crystal; space group; system; functional; remark; result
WF3Cl⁺ formation from gas-phase WF4Cl (e⁻ + WF4Cl → WF3Cl⁺ + F + 2e⁻); -; -; ωB97M-V//ωB97X-D3(BJ); not checked against measurements; thermochemical threshold Eth(0 K) 13.41 eV
gaseous Co2(CO)8; -; name: dicobalt octacarbonyl; ωB97M-V//ωB97X-D3(BJ); "not checked against measurements; the double hybrid and the other functionals disagree; spin-contaminated"; adiabatic electron affinity (rearranged anion) 2.01 eV
the gas-phase dissociation GaMe2(OH)⁻ → GaMe(OH)⁻ + CH3; -; -; ωB97M-V//ωB97X-D3(BJ); "not checked against measurements; the ion is at best metastable"; dissociation energy at 0 K 1.71 eV
H at an interstitial site in amorphous In-Zn oxide (In:Zn = 1:1 at. ratio); -; realization no. 1 of the 162-atom cell; r²SCAN; "a learned potential made the glass; not checked against measurements; the RPA puts such levels lower in energy; the trap may ionise in a larger cell"; defect level +1/-1 below EC (positive = below the CBM), with each charge state at its minimum-energy site -0.57 eV
clean Si(111)-2×2 with adatoms; -; "reaction B2H6(g) → BH3* + BH3(g) (dissociative adsorption; one BH3 stays on the Si rest atom) at an adatom and the nearest rest atom (bare Si and bare Si), 1.54 nm² cell"; rev-vdW-DF2//r2SCAN+rVV10; not checked against measurements; "E_ads before reaction (negative = bound) -0.32 eV; ΔE_rxn from the separated reactants to the separated products 0.51 eV"
reaction RuO(dmpd)* → Ru(dmpd)* + O* on Ru(10-11); -; dmpd: 2,4-dimethylpentadienyl; optB88-vdW//rev-vdW-DF2; the same calculation in rev-vdW-DF2 missed its lab check; forward barrier Ea,fwd, referenced to the adsorbed reactant 0.23 eV
TiI4 adsorbate on Al-terminated γ-TiAl (110); -; -; detailed balance with unit sticking on r2SCAN+rVV10//rev-vdW-DF2; "the same calculation in rev-vdW-DF2 missed its lab check on binding energies; the energy of spin polarization is rev-vdW-DF2's; an adsorbed state has a lower form, perhaps behind a barrier; the slab's lower magnetic state isn't used"; "log10 of the rate constant for desorption in s⁻¹ at 200 °C 7.3; log10 of the rate constant for desorption in s⁻¹ at 300 °C 8.9; log10 of the rate constant for desorption in s⁻¹ at 400 °C 10.0"
OH-terminated amorphous HfO2 (6.7 groups/nm²) bearing Ru(dmbd)(CO)2* formed from Ru(dmbd)(CO)3 by CO elimination; -; H2 adsorbed, in-plane cell area 1.19 nm²; ωB97M-V//r2SCAN+rVV10; "not checked against measurements; one patch of a glass that a learned potential made; the precursor's own reaction is doubtful"; adsorption energy for molecular (undissociated) adsorption, negative if favourable -0.09 eV
CH3C(CH3)NH on W(110); -; -; optB88-vdW//rev-vdW-DF2; the same calculation in rev-vdW-DF2 missed its lab check on binding energies; "adsorption Gibbs free energy ΔG_ads(T, p) at T = 200 °C and p = 10 Pa, harmonic approximation -0.86 eV; adsorption Gibbs free energy ΔG_ads(T, p) at T = 300 °C and p = 10 Pa, harmonic approximation -0.57 eV; adsorption Gibbs free energy ΔG_ads(T, p) at T = 400 °C and p = 10 Pa, harmonic approximation -0.28 eV"
gas-phase ion-pair formation e⁻ + HfMe(OMe) → Hf(OMe)⁺ + CH3⁻ + e⁻; -; -; PBE0-D3(BJ)//ωB97X-D3(BJ); not checked against measurements; thermochemical threshold Eth(0 K) 9.07 eV
the reaction CNH* → NH* + C* on Ni(111); -; -; RPBE//rev-vdW-DF2; not checked against measurements; reaction energy for separately adsorbed reactants and products 0.46 eV
bare molybdenum(110); -; "bis(ethylbenzene)molybdenum adsorbed on a full inhibitor layer of ethanol (bound by EtOH → C2H5O* + ½ H2; 5.9 per nm²), in-plane cell area 1.54 nm²"; r2SCAN+rVV10; not checked against measurements; adsorption energy for molecular (undissociated) adsorption, negative if favourable -0.50 eV
amorphous InGaZnO4 with a low mass density of 5.24 g cm⁻³; -; Zn atom (bonded to 3 O at 1.85 to 1.91 Å), quenched sample no. 3, free of defects; r2SCAN with semicore states; "such values missed their lab check; a learned potential made the glass"; ⁶⁷Zn NMR quadrupolar coupling parameter C_Q 55.1 MHz
wurtzite ZnO; P63mc; vacancy of Zn, charge -1, spin 1/2, about Cs symmetry, nucleus: O with 3 Zn at 2.00 to 2.01 Å, with the most spin; r2SCAN on HSE06 geometries; -; "¹⁷O quadrupole coupling constant -5.74 MHz; spin-up minus spin-down electron count in the atom's Voronoi cell 0.519 electrons"
sinoite (disilicon dinitride oxide); -; C–P complex (CN–PSi), charge 0, atom: N with 1 P at 1.67 Å and 2 Si at 1.74 to 1.77 Å, 1.7 Å from the defect; r2SCAN ΔSCF; such values missed their lab check; "N 1s XPS chemical shift relative to the defect-free host 0.62 eV; initial-state N 1s binding-energy shift with respect to the pristine crystal 0.72 eV; screening contribution to the N 1s binding-energy shift with respect to the pristine crystal -0.10 eV"
(001)Si/SiO2 structure (model no. 3); -; "O atom (bonded to 2 Si at 1.65 Å with an angle of 129°; 2.7 Å from the defect's centre; 1.0 Å into the Si from the interface) at a Si dangling bond (backed by three Si, a centre of the Pb family) with added OH (charge 0; 0.3 Å into the Si from the interface) in a stack"; PBEsol ΔSCF on HSE06 geometries; "atoms' shifts narrowly missed their lab check; one small model of the interface; includes a wider rearrangement of the stack; atoms move off their sites; includes this model's interface dipole"; "oxygen 1s binding energy minus its average over the interior of the amorphous SiO2 lacking the defect -1.13 eV; initial-state contribution to the O 1s core-level shift relative to the mean line position inside defect-free amorphous SiO2 0.26 eV; core-hole relaxation contribution to the O 1s chemical shift vs. the defect-free a-SiO2 interior average -1.39 eV"